DFT results

[LDA] polar orthorhombic (Pca21) ZrO2 with La on 6.25% of the cation sites and compensating vacancies on 1.56% of the O sites, stress-free, one quasi-random Zr30La2O63 cell, uniform polarization reversal through the tetragonal structure (remark: the same calculation in r2SCAN+rVV10 missed its lab check; real films switch at far lower fields): intrinsic coercive field from the path's steepest slope (forward) = 8.9 MV/cm, intrinsic coercive field from the path's steepest slope (backward) = 6.3 MV/cm
[PBEsol] polar orthorhombic (space group No. 29) ZrO2 with Y on 6.25% of cation sites, compensating V_O on 1.56% and uncompensated V_O on 3.12% of O sites, stress-free, one quasi-random Zr30Y2O61 cell, uniform polarization reversal with oxygen crossing the cation planes, through Pbcm (remark: the same calculation in r2SCAN+rVV10 missed its lab check; real films switch at far lower fields): intrinsic coercive field from the path's steepest slope (forward) = 13.5 MV/cm, intrinsic coercive field from the path's steepest slope (backward) = 12.2 MV/cm
[r2SCAN+rVV10] P6_3mc ZnO, (0001) film at +3% biaxial strain, uniform polarization reversal through the layered hexagonal structure (remark: this method missed its lab check; real films switch at far lower fields): intrinsic coercive field from the path's steepest slope (forward) = 15.0 MV/cm, intrinsic coercive field from the path's steepest slope (backward) = 14.9 MV/cm
[r2SCAN+rVV10] Al/Ta co-substituted Pca2₁ HfO2 (Al on 3.12% of cation sites, Ta on 3.12% of cation sites), stress-free, one quasi-random Hf30AlTaO64 cell, uniform polarization reversal through the tetragonal structure (remark: this method missed its lab check; the tetragonal structure is distorted; real films switch at far lower fields): intrinsic coercive field from the path's steepest slope (forward) = 16.1 MV/cm, intrinsic coercive field from the path's steepest slope (backward) = 16.8 MV/cm
[r2SCAN+rVV10] polar orthorhombic (Pca21) ZrO2 with Lu on 12.5% of the cation sites and compensating vacancies on 3.12% of the O sites, stress-free, one quasi-random Zr28Lu4O62 cell, uniform polarization reversal with the polar and spacer layers swapping roles (remark: this method missed its lab check; real films switch at far lower fields): intrinsic coercive field from the path's steepest slope (forward) = 8.8 MV/cm, intrinsic coercive field from the path's steepest slope (backward) = 4.3 MV/cm
[LDA] indium-doped wurtzite Ga0.75Sc0.25N (2.08% of cation sites), stress-free, one quasi-random Ga35Sc12InN48 cell, uniform polarization reversal through the layered hexagonal structure (remark: the same calculation in r2SCAN+rVV10 missed its lab check; real films switch at far lower fields): intrinsic coercive field from the path's steepest slope (forward) = 24.2 MV/cm, intrinsic coercive field from the path's steepest slope (backward) = 24.0 MV/cm
[PBEsol] indium-doped wurtzite AlN (8.33% of cation sites), (0001) film at +1% biaxial strain, one quasi-random Al44In4N48 cell, uniform polarization reversal through the layered hexagonal structure (remark: the same calculation in r2SCAN+rVV10 missed its lab check; real films switch at far lower fields): intrinsic coercive field from the path's steepest slope (forward) = 32.3 MV/cm, intrinsic coercive field from the path's steepest slope (backward) = 32.5 MV/cm
[r2SCAN+rVV10] Sb-substituted polar orthorhombic HfO2 with Sb on 18.8% of cation sites and 4.69% of the O sites vacant to compensate it, stress-free, one quasi-random Hf26Sb6O61 cell, uniform polarization reversal with oxygen crossing the cation planes, through Pbcm (remark: this method missed its lab check; real films switch at far lower fields): intrinsic coercive field from the path's steepest slope (forward) = 17.5 MV/cm, intrinsic coercive field from the path's steepest slope (backward) = 13.2 MV/cm
[r2SCAN+rVV10] polar orthorhombic (Pca21) ZrO2 with Gd on 3.12% of the cation sites, Sc on 3.12% of the cation sites and compensating vacancies on 1.56% of the O sites, stress-free, one quasi-random Zr30GdScO63 cell, uniform polarization reversal through the tetragonal structure (remark: this method missed its lab check; real films switch at far lower fields): intrinsic coercive field from the path's steepest slope (forward) = 8.4 MV/cm, intrinsic coercive field from the path's steepest slope (backward) = 7.2 MV/cm
[r2SCAN+rVV10] zinc- and hafnium-codoped wurtzite GaN, with 4.17% and 4.17% of cation sites occupied, respectively, stress-free, one quasi-random Ga44Zn2Hf2N48 cell, uniform polarization reversal through the layered hexagonal structure (remark: this method missed its lab check; real films switch at far lower fields): intrinsic coercive field from the path's steepest slope (forward) = 36.4 MV/cm, intrinsic coercive field from the path's steepest slope (backward) = 35.5 MV/cm
[PBEsol] Si-doped polar orthorhombic HfO2 (Pca2₁) with Si on 6.25% of cation sites, (001) film at -3% biaxial strain, one quasi-random Hf30Si2O64 cell, uniform polarization reversal with the polar and spacer layers swapping roles (remark: the same calculation in r2SCAN+rVV10 missed its lab check; real films switch at far lower fields): intrinsic coercive field from the path's steepest slope (forward) = 17.0 MV/cm, intrinsic coercive field from the path's steepest slope (backward) = 16.9 MV/cm
[r2SCAN+rVV10] wurtzite GaN with B on 8.33% of the cation sites, (0001) film at -1% biaxial strain, one quasi-random Ga44B4N48 cell, uniform polarization reversal through the layered hexagonal structure (remark: this method missed its lab check; real films switch at far lower fields): intrinsic coercive field from the path's steepest slope (forward) = 41.6 MV/cm, intrinsic coercive field from the path's steepest slope (backward) = 42.4 MV/cm